First-principles data

DD-RSH-CAM predicts that the point defect v_{O} in zinc oxide (ZnO) (remark: further charges may be stable) has a charge-state transition level (0/2+) referenced to the VBM of 2.64 eV and a charge-state transition level (0/2+) under the CBM of 1.28 eV.
hybrid DFT (HSE06) gives Si vacancy in LiAlSi2O6 in C2/c (remark: further charges may be stable) a charge-state transition level (1-/0) referenced to the VBM of 2.33 eV, a charge-state transition level (1-/0) under the CBM of 5.21 eV, a charge-state transition level (2-/1-) referenced to the VBM of 2.92 eV, a charge-state transition level (2-/1-) under the CBM of 4.62 eV, a charge-state transition level (4-/2-) referenced to the VBM of 3.11 eV and a charge-state transition level (4-/2-) under the CBM of 4.43 eV.
hybrid DFT (HSE06) gives the point defect Sb_{Sn} in kesterite CZTSe a charge-state transition level (0/1+) referenced to the VBM of 0.57 eV, a charge-state transition level (0/1+) under the CBM of 0.42 eV, a charge-state transition level (1-/0) referenced to the VBM of 0.98 eV and a charge-state transition level (1-/0) under the CBM of 0.01 eV.
hybrid DFT (HSE06) gives the point defect Mg_{La} in tetragonal As2LaO2YZn2 in P4mm a charge-state transition level (1-/0) referenced to the VBM of 0.01 eV and a charge-state transition level (1-/0) under the CBM of 1.56 eV.
r²SCAN with HSE06 band edges predicts that the point defect Si_{N} in monoclinic CFN2Y in P21/m (2e (0.56, 0.25, 0.78)) (remark: further charges may be stable) has a charge-state transition level (2+/3+) referenced to the VBM of 1.39 eV, a charge-state transition level (2+/3+) under the CBM of 3.17 eV, a charge-state transition level (1-/0) referenced to the VBM of 2.79 eV and a charge-state transition level (1-/0) under the CBM of 1.76 eV.
hybrid DFT (HSE06) predicts that Mn on Hf's site in monoclinic HfO2 in P21/c has a charge-state transition level (1-/0) referenced to the VBM of 1.72 eV, a charge-state transition level (1-/0) under the CBM of 3.99 eV, a charge-state transition level (2-/1-) referenced to the VBM of 2.66 eV and a charge-state transition level (2-/1-) under the CBM of 3.06 eV.
hybrid DFT (HSE06) gives the point defect Ca_{Li} in orthorhombic B2CaLi4O6 in Pnnm (Wyckoff position 4g (0.17, 0.45, 0)) a charge-state transition level (0/1+) referenced to the VBM of 5.76 eV, a charge-state transition level (0/1+) under the CBM of 0.93 eV, a charge-state transition level (1-/0) referenced to the VBM of 5.78 eV and a charge-state transition level (1-/0) under the CBM of 0.90 eV.
r²SCAN+rVV10 with HSE06 band edges gives the point defect v_{Se} in tetragonal Ag2GaInSe4 in I-4 (remark: further charges may be stable) a charge-state transition level (0/2+) referenced to the VBM of 0.26 eV, a charge-state transition level (0/2+) under the CBM of 0.92 eV, a charge-state transition level (1-/0) referenced to the VBM of 1.12 eV and a charge-state transition level (1-/0) under the CBM of 0.06 eV.
r²SCAN+rVV10 with HSE06 band edges gives Te on Se's site in Ga2TeSe2 in I41md a charge-state transition level (2-/0) referenced to the VBM of 2.30 eV and a charge-state transition level (2-/0) under the CBM of 0.23 eV.
r²SCAN with HSE06 band edges gives Cu vacancy in Cu2B2SeS3 in C2 a charge-state transition level (1-/0) referenced to the VBM of 0.09 eV and a charge-state transition level (1-/0) under the CBM of 2.48 eV.
hybrid DFT (HSE06) gives the point defect Al_{Sc} in monoclinic Al4Ba6O15Sc2 in P2/c (remark: further charges may be stable) a charge-state transition level (1+/2+) referenced to the VBM of 0.54 eV, a charge-state transition level (1+/2+) under the CBM of 4.84 eV, a charge-state transition level (0/1+) referenced to the VBM of 0.81 eV, a charge-state transition level (0/1+) under the CBM of 4.56 eV, a charge-state transition level (2-/0) referenced to the VBM of 5.05 eV and a charge-state transition level (2-/0) under the CBM of 0.32 eV.
r²SCAN with HSE06 band edges predicts that N on O's site in HfZr3O8 in P1 (site 1a at 0.34 0.36 0.4) (remark: further charges may be stable) has a charge-state transition level (1-/0) referenced to the VBM of 2.17 eV and a charge-state transition level (1-/0) under the CBM of 3.37 eV.